Calculated properties

fluorine incorporated in place of oxygen in an amorphous In-Zn-O network (In-to-Zn ratio of 1 to 1), O site with d(O–Zn) = 1.93 Å and d(O–In) = 2.11, 2.13, 2.62 Å in the defect-free cell
functional: DD-PBE0
remark: a learned potential made the glass; not checked against measurements; one site in one model
ΔE for filling V_O with ½F2 (q = 0 → +1, E_F = E_CBM, negative if favorable): -4.02 eV
ΔE for filling V_O with ½F2 (q = +2 → +1, E_F = E_CBM, negative if favorable): -4.59 eV

one N atom replacing one O atom in a-In2O3, O site originally coordinated by four In atoms at 2.12, 2.15, 2.17 and 2.47 Å
functional: HSE06
remark: a learned potential made the glass; not checked against measurements, and a related check on crystals missed; one site in one model
ΔE for filling V_O with ½N2 (q = 0 → -1, E_F = E_CBM, negative if favorable): 1.09 eV
ΔE for filling V_O with ½N2 (q = +2 → -1, E_F = E_CBM, negative if favorable): 1.88 eV